Simulation summary

The reaction Si2Cl6 → SiCl3* + SiCl3* (dissociative adsorption; SiCl3 = trichlorosilyl) on InGaZnO4 (amorphous, bare surface) (simulation cell of area 1.16 nm²) was studied in RPBE//r²SCAN+rVV10 (remark: not checked against measurements; one patch of a glass that a learned potential made), where its adsorption energy before reaction (negative if bound) equals 0.18 eV, its reaction energy (from the separated reactants to the product) equals -1.15 eV and its reaction energy (from the separated reactants to the product, at the best site found) equals -1.11 eV.

A Zn atom (bonded to 4 O at 1.94 to 2.04 Å) in amorphous InZnO_x (In/Zn = 1/2) (melt-quench model no. 6, without defects) was studied in r²SCAN with semicore states (remark: such values missed their lab check; a learned potential made the glass; the sign means little, as η is near 1), where its quadrupole coupling C_Q of ⁶⁷Zn equals -20.1 MHz.